First-principles data

When the reaction Si-F + H2O → Si-OH + HF of one molecule with one Si-F bond in fluorosilicate glass (SiOF) with 7% F (modelled as Si36F8O68) (at one 1.58 Å bond picked for a low transition state, with the attacked Si bonded to 1 F and 3 O, and the leaving F to 1 Si, with the molecule beside it, before it reacts) is calculated with r2SCAN+rVV10 (remark: the glass is a bond-switching model), the Bader charge of the attacked Si is 3.28 e, the Bader charge of the leaving F is -0.86 e, the Bader charge of the molecule's O is -1.37 e and the Bader charge of the transferred H is 0.68 e.
When substoichiometric polar Pca2_1 HfO₂ with uncompensated oxygen vacancies occupying 1.56% of the O sublattice (stress-free conditions, Hf₃₂O₆₃ computational cell, concerted polarization reversal of the whole cell via the tetragonal state) is calculated with r2SCAN+rVV10 (remark: not checked against measurements), the switching barrier is 83.1 meV per formula unit, the energy of the reversed state relative to the start, with the dopants left in place is 0.0 meV per formula unit and the spontaneous polarization (half the charge switched along c) is 54.7 μC/cm².
When HCN adsorbed on Si-terminated MnP-type RhSi(011) (axes b < a < c) is calculated with rev-vdW-DF2, the zero-point energy change on adsorption is 0.06 eV, the net Bader charge on the adsorbate is -0.81 e, the work function change on adsorption (one adsorbate per 1.58 nm²) is 0.14 eV and the highest harmonic wavenumber of the adsorbate is 2927 cm-1.
We ran r2SCAN+rVV10 on polar Pca2₁ ZrO₂ containing Ba on 3.12% of cation sites together with compensating O-site vacancies on 1.56% of O sites ((001) film, biaxial strain ε = 0%, one quasi-random cation arrangement in a Zr₃₁BaO₆₃ cell) and found that its mean Born effective charge of Ba is 2.86 e, its mean Born effective charge of Zr is 5.35 e and its mean Born effective charge of O is -2.68 e.